First-principles data

4H-SiC, (B_Si–Mg_Si) defect complex, 4H polytype, charge 0, spin 3/2, on the quasi-cubic site of Si and the quasi-cubic site of Si, about C1 symmetry, nucleus: C with 1 B at 1.77 Å and 3 Si at 1.89 to 1.90 Å, 2.62 Å from the atom with the most spin by DD-PBE0 on HSE06 geometries (remark: the ground state is unsure) => ¹³C isotropic hyperfine parameter a_iso 17.0 MHz, dipolar ¹³C hyperfine coupling constant T (A∥ = a_iso + 2T) 3.41 MHz, integrated spin magnetization in the atom's Voronoi volume 0.111 electrons
cubic diamond (C), (Ge_C–Mg_C) defect complex, charge -1, spin 1/2, about Cs symmetry, nucleus: C with 2 C at 1.44 Å, 1 Mg at 1.81 Å and 1 Ge at 2.01 Å, with the most spin by PBEsol on HSE06 geometries => ¹³C isotropic hyperfine parameter a_iso 107 MHz, dipolar ¹³C hyperfine coupling constant T (A∥ = a_iso + 2T) 41.6 MHz, integrated spin magnetization in the atom's Voronoi volume 0.356 electrons